HSE06 on r2SCAN+rVV10 geometries run on Mg-doped monoclinic ZrO2 (P21/c) with 3.12% of cation sites doped, charge-compensating O vacancies on 1.56% of O sites and uncompensated O vacancies on a further 1.56%, stress-free, one quasi-random Zr31MgO62 cell (remark: not checked against measurements) finished: top of the occupied states relative to that of the polar Pca2_1 phase, anion-aligned = -0.13 eV, CBM relative to the polar Pca21 phase's CBM, anion-aligned = -0.08 eV
HSE06 on r2SCAN+rVV10 geometries run on P21/c-phase ZrO2 with 12.5% of the cation sites taken by V and 6.25% of the anion sites taken by N, stress-free, one quasi-random Zr28V4O60N4 cell (remark: not checked against measurements; the polar phase is strongly distorted; a more distorted form of the stress-free polar phase is lower) finished: top of the occupied states relative to that of the polar Pca2_1 phase, anion-aligned = -0.02 eV, CBM relative to the polar Pca21 phase's CBM, anion-aligned = -0.05 eV
HSE06 on r2SCAN+rVV10 geometries run on monoclinic (P21/c) Hf0.75Zr0.25O2 with La on 12.5% of the cation sites and compensating vacancies on 3.12% of the O sites, stress-free, one quasi-random Hf21Zr7La4O62 cell (remark: not checked against measurements) finished: top of the occupied states relative to that of the polar Pca2_1 phase, anion-aligned = -0.02 eV, CBM relative to the polar Pca21 phase's CBM, anion-aligned = -0.39 eV
HSE06 on r2SCAN+rVV10 geometries run on (Al, P):Hf0.5Zr0.5O2, antipolar orthorhombic Pbca, Al/(all cations) = 3.12%, P/(all cations) = 3.12%, stress-free, one quasi-random Hf15Zr15AlPO64 cell (remark: not checked against measurements) finished: top of the occupied states relative to that of the polar Pca2_1 phase, anion-aligned = -0.04 eV, CBM relative to the polar Pca21 phase's CBM, anion-aligned = -0.08 eV
HSE06 on r2SCAN+rVV10 geometries run on monoclinic (P21/c) ZrO2 with La on 6.25% and Sc on 6.25% of cation sites and compensating vacancies on 3.12% of O sites, stress-free, one quasi-random Zr28La2Sc2O62 cell (remark: not checked against measurements; a more distorted form of the stress-free polar phase is lower) finished: top of the occupied states relative to that of the polar Pca2_1 phase, anion-aligned = -0.12 eV, CBM relative to the polar Pca21 phase's CBM, anion-aligned = 0.27 eV
HSE06 on r2SCAN+rVV10 geometries run on Hf0.5Zr0.5O2, tetragonal, S.G. P42/nmc, cation sites 3.12% Sr and 3.12% W, stress-free, one quasi-random Hf15Zr15SrWO64 cell (remark: not checked against measurements) finished: top of the occupied states relative to that of the polar Pca2_1 phase, anion-aligned = -0.16 eV, CBM relative to the polar Pca21 phase's CBM, anion-aligned = 0.26 eV
HSE06 on r2SCAN+rVV10 geometries run on 12.5 cat.% Al-doped ZrO2 in the m-phase (P21/c) with 3.12% of its O sites vacant for charge balance and the dopants progressively filling adjoining cation layers perpendicular to the b direction of the ferroelectric cell, stress-free, Zr28Al4O62 cell (remark: not checked against measurements; the polar phase is strongly distorted; the monoclinic phase is strongly distorted) finished: top of the occupied states relative to that of the polar Pca2_1 phase, anion-aligned = 0.02 eV, CBM relative to the polar Pca21 phase's CBM, anion-aligned = 0.13 eV
HSE06 on r2SCAN+rVV10 geometries run on Ba,Nb:HfO2, orthorhombic Pbcn, 3.12% Ba + 6.25% Nb on cation sites, stress-free, one quasi-random Hf29Nb2BaO64 cell (remark: not checked against measurements) finished: top of the occupied states relative to that of the polar Pca2_1 phase, anion-aligned = -0.40 eV, CBM relative to the polar Pca21 phase's CBM, anion-aligned = 0.20 eV